DFT results

| Crystal | Space group | System | Functional | Remark | Result |
|---|---|---|---|---|---|
| an extra Ca atom in amorphous Ga2O3 | - | charge +2, mean over cells | DFT (r2SCAN) | not checked against measurements; a learned potential made the glass; a lower path may be missing | migration barrier over 10 Å from the lowest-energy site 3.36 eV |
| vanadium disilicide (VSi2) | P6222 | fluorine trapped by the vanadium vacancy, F coordinated by 3 Si | DFT (r2SCAN) | rough, from a coarse k-mesh | trace of the relaxation volume tensor 4.6 Å³ |
| H:Ge(100)-(2×1) with one Ge–H bond per dimer atom | - | ordered monolayer of the alkene C14H12 (Ge-H* + R-CH=CH2 → Ge-CH2CH2R*, R = biphenyl-4-yl), 3.13 × 10¹⁴ molecules/cm², 2 per cell | rev-vdW-DF2 | this kind of calculation missed its lab check | adlayer thickness from the outermost atom of the uncoated surface to that of the adsorbates, disregarding hydrogen 8.8 angstrom |
| monoclinic zirconia | P21/c | H_{i}–Sc_{Zr} pair, charge -1, spin 1/2, about C1 symmetry, nucleus: O with 4 Zr at 2.14 to 2.29 Å, 2.21 Å from the atom with the most spin | hybrid DFT (HSE06) | this charge is never the stable one | ¹⁷O HFC principal value A_ii (lowest in magnitude) 6.01 MHz; intermediate-magnitude principal value of the ¹⁷O hyperfine tensor 8.40 MHz; ¹⁷O principal hyperfine coupling constant (largest in magnitude) -11.5 MHz; core-polarization contribution to the ¹⁷O isotropic hyperfine coupling constant 2.96 MHz |
| bare α-quartz SiO2(0001), closed by siloxane bridges | - | etch step (*O)2SiF2 + HCl(g) → (*O)SiClF2 + *OH (HCl breaking the Si-O back bond; once the site has reacted with 2 HF), 1.44 nm² cell | r2SCAN+rVV10 | this method missed its lab check on barriers | E_a (from the adsorbed state) 1.18 eV; transition state energy E_TS referenced to the free reactants 0.95 eV; ΔE‡_rev 0.79 eV; overall barrier height (largest energy of any state relative to any preceding state) 1.18 eV |
| short-circuited TaC(111)/HfO2(001)/TaC(111) capacitor with a polar Pca2_1 film and Ta-terminated electrodes | - | NaCl-type TaC strained onto a film of 8 cation planes, sharp-interface monodomain model, polarization relative to the cubic CaF₂-type structure | RPBE on r2SCAN+rVV10 geometries | not checked against measurements | out-of-plane electric field E_z inside the film (negative if antiparallel to P) 4.6 MV/cm |
| W on Te's site in free-standing monolayer 2H-MoTe2 | - | - | dielectric-dependent range-separated hybrid r2SCAN | such values missed their lab check | (0/-) defect level above the top of the valence band 1.24 eV; (0/-) defect level below the bottom of the conduction band 0.67 eV; (0/-1) charge transition level relative to the vacuum level -4.16 eV |
| Si(111) with a monolayer of H (one on each outermost Si atom) | - | etch step (*Si)2SiBr2 → the surface without it + SiBr2(g) (SiBr2 leaving; once the site has reacted with 1 HBr), cell area 1.15 nm² | rev-vdW-DF2//r2SCAN+rVV10 | not checked against measurements | ΔE (adsorbed products, before desorption) 2.09 eV |
| hydroxylated monoclinic HfO2(001), with 7.6 bridging OH per nm², then modified (OH replaced by Cl: 1.9 per nm²) | - | recoil ejection of HfCl from the surface, kick along the outward normal to the group HfCl as a whole, which has 5 Hf-O bonds to the surface and whose Hf lies 2.25 Å below the highest atom, 1.06 nm² cell at 0 K, one trajectory after a recoil of 20.37 eV, the departing fragment being the kicked atoms with any ligands that hung on them, less any that have broken away | r2SCAN molecular dynamics | may be off, as the trajectory didn't conserve energy well | inward force on the departing fragment at 13.3 fs 6.45 eV/Å; inward force on the departing fragment at 25.3 fs 6.74 eV/Å; inward force on the departing fragment at 40.3 fs 6.39 eV/Å; inward force on the departing fragment at 56.8 fs 4.11 eV/Å; inward force on the departing fragment at 74.8 fs 3.61 eV/Å; inward force on the departing fragment at 95.8 fs 1.41 eV/Å |
| bare, unpassivated (101) surface of the anatase polymorph of TiO2 | - | O atom (bonded to H and O, and to Ti of the surface; donating an H bond to O) of intact adsorbed H2O2, 0.86 nm⁻² coverage | HSE06 ΔSCF on r2SCAN+rVV10 geometries | less sure, as electrons probably drifted into a level that the hole pulls down | O 1s core-level binding energy (CLBE, from the surface's pre-adsorption vacuum level, aligned to one measured peak) 539.99 eV; O 1s chemical shift referenced to the substrate's own O 1s line 4.34 eV |
| O vacancy with added 2 H near the interface of amorphous HfO2 on amorphous SiO2 (model 2) | - | depth in a-HfO2 = 0.3 Å, relative to interface 1 | TASK | one site in one model; the passivant doesn't stay bonded at the defect; includes a wider rearrangement of the stack; an unsure charge correction; its depth differs with its charge; the same calculation in HSE06 missed its lab check | +4/+2 trap level above the valence band edge of amorphous HfO2 2.41 eV |
| amorphous indium gallium zinc oxide with an atomic ratio of In:Ga:Zn = 4:1:1 | - | O atom (neighbours Ga at 1.86 Å (which has 4 O), Zn at 2.02 Å (4 O), In at 2.24 Å (5 O), In at 2.43 Å (6 O); 2.14 Å from the defect) at an O vacancy (charge +2; the missing O was bonded to 2 In and 1 Ga; nearest metals In at 2.0 Å, Ga at 2.1 Å, In at 2.7 Å, Zn at 3.1 Å and Ga at 3.1 Å), broadening of 1 eV, energy axis shifted so the ZnO peak matches experiment | r2SCAN with a full core hole | not checked against measurements; a learned potential made the glass | O K-edge absorption cross section at the 1st of 4 peaks 0.98 Mb; O K-edge XAS peak cross-section (peak 2 of 4) 0.95 Mb; O K-edge absorption cross section at the 3rd of 4 peaks 0.81 Mb; oxygen K-edge X-ray absorption cross section at peak 4 of 4 0.38 Mb |
| aqueous cleavage of the Si-O bond of Si(OH)3-OSi(CH3)3 (a cluster model of a silylated oxide or low-k film) by HF | - | 3 extra explicit H2O, [etchant] = 1 M, associative pathway | ωB97M-V/SMD//B3LYP-D4 | this method missed its lab check | E_elec(RC) rel. to isolated reactants -38.7 kJ mol⁻¹; electronic energy of TS1 (Si–F bond formation and 2 H transfers) relative to the separated reactants -2.6 kJ mol⁻¹; electronic energy of the first intermediate (adduct) relative to the separated reactants -22.5 kJ mol⁻¹; electronic energy change from the isolated reactants to transition state 2 (hydrogen transfer) -22.1 kJ mol⁻¹; INT2 (adduct) electronic energy relative to infinitely separated reactants -34.0 kJ mol⁻¹; electronic energy of the third transition state (Si–O bond breaking) with respect to the separated reactants -28.0 kJ mol⁻¹ |
| 4H-SiC | P63mc | N on C's site next to P on C's site, in its lowest form at each charge | DD-r2SCAN | its two charges lie on unlike sites or axes; not checked against measurements | (+/0) defect level above the top of the valence band 2.85 eV; pressure coefficient of ε(+1/0) − E_V 7 meV/GPa; pressure dependence of the (+1/0) level depth below E_C, d(E_C − E_T)/dP -4 meV/GPa |
| TiSi2O6 (amorphous) | - | reaction Ti-O + NH3 → Ti-NH2 + H-O of one molecule with one Ti-O bond, attack on Ti bonded to 5 O, cleaving one typical 1.79 Å bond to O that bridges 2 Ti at 120° | PBE0-D3(BJ) on r2SCAN+rVV10 geometries | a learned potential made the glass; the attacked bond doesn't fully break; a higher saddle may lie on the way | calculated transition-state band gap at Γ 3.88 eV |
| amorphous In-Ga oxide (In:Ga = 2:1) | - | O atom (neighbours Ga at 1.93 Å (which has 5 O), In at 2.13 Å (5 O), In at 2.14 Å (5 O); 2.8 Å from the defect) at an O vacancy (charge 0; the missing O was bonded to 2 In and 1 Ga; nearest metals Ga at 1.7 Å, In at 1.9 Å, In at 2.4 Å, In at 3.0 Å and Ga at 3.1 Å) | r2SCAN with a full core hole | such values missed their lab check; a learned potential made the glass | O K-edge XAS onset shift vs. the same atom in the defect-free structure -0.27 eV; centre-of-gravity shift of the O K-edge absorption spectrum with respect to the same atom in the defect-free cell 0.07 eV |
| gallium arsenide (GaAs) | - | H_{i}–V_{As} pair, μ_tot(q = +2) = 0 μB, μ_tot(q = +1) = 1 μB, q = +1 in a metastable atomic configuration | DD-r2SCAN | one charge is never the lowest (negative U); from an extrapolated curve; such barriers missed their lab check, and real ones can be far lower | classical hole-capture energy barrier from the crossing of the configuration-coordinate curves, initial charge +1 0.02 eV |
| Ru_i in amorphous WO3 | - | energetically preferred site of each cell, arithmetic mean over cells | DFT (r2SCAN) | not checked against measurements; a learned potential made the glass; charge or spin leaves the guest in some cells; inside a band | (+/0) defect level above the top of the valence band 2.94 eV |
| aluminum nitride (AlN) | P63mc | ordered alloy with carbon at a site fraction x = 1/8 on the aluminum sublattice, wurtzite, neutral Al7CN8 cell (Cm), shear on the (10-10) plane in the [-12-10] direction, other stresses relaxed | DFT (r2SCAN) | the cell distorts with no load, and only one orientation of that was followed | interatomic distance of the most elongated Al-N neighbor pair at 0% applied shear strain 2.002 angstrom; interatomic distance of the most elongated Al-N neighbor pair at 1.4% applied shear strain 2.003 angstrom; interatomic distance of the most elongated Al-N neighbor pair at 3.5% applied shear strain 2.005 angstrom; interatomic distance of the most elongated Al-N neighbor pair at 7% applied shear strain 2.014 angstrom; interatomic distance of the most elongated Al-N neighbor pair at 10.5% applied shear strain 2.029 angstrom; interatomic distance of the most elongated Al-N neighbor pair at 14% applied shear strain 2.050 angstrom |
| copper dialuminide (CuAl2) | I4/mcm | interstitial O paired with Si substituting for Cu, θ-type cell of 96 sites, r = 3.82 Å, 1 common host neighbour, 4 Al around O | PBEsol on rescaled r2SCAN geometries | not checked against measurements; the lone Si has another site of nearly the same energy | pair binding energy (positive when binding is favorable) -0.071 eV |
| (Al, P):Hf0.5Zr0.5O2, antipolar orthorhombic Pbca, Al/(all cations) = 3.12%, P/(all cations) = 3.12% | - | zero external stress, random alloy modelled by one Hf15Zr15AlPO64 SQS | r2SCAN+rVV10 | - | ECN of Al 5.6; average bond length l_av of Al 1.970 angstrom; ECN of Hf 6.7; average bond length l_av of Hf 2.128 angstrom; ECN of Zr 6.7; average bond length l_av of Zr 2.141 angstrom |
| amorphous In-Ga-Zn oxide (In:Ga:Zn = 2:3:1) | - | O atom (bonded to 2 In and 1 Ga at 1.83 to 2.17 Å), defect-free, quenched sample 7 | LAK on r2SCAN geometries | such values missed their lab check; a learned potential made the glass | ¹⁷O quadrupole coupling C_Q (eQV_zz/h) 5.01 MHz |
| a single Y adatom on TiN(111), with a full layer of NH in the places of the next N | - | - | rev-vdW-DF2 | the same calculation in r2SCAN+rVV10 missed its lab check on metal adatoms; it has partly or wholly broken a bond of the surface; an idealized termination | E_ad, free-atom reference (negative for exothermic adsorption) -5.445 eV |
| amorphous InGaZnO4 with 6.9 OH per nm² | - | band of the O-H stretch of hydrogen-bonded OH bonded to Ga (one mode per cell) at the reacting site before the step O-HfCl3* + H2O → O-HfCl2(OH)* + HCl (earlier: HfCl4 binds at O-H and loses Cl as HCl), 1.2 nm² cell | rev-vdW-DF2 | one small patch, and a learned potential made the glass; other bonds also changed, which the equation doesn't show | avg. bond length (stretching bonds) 0.982 angstrom |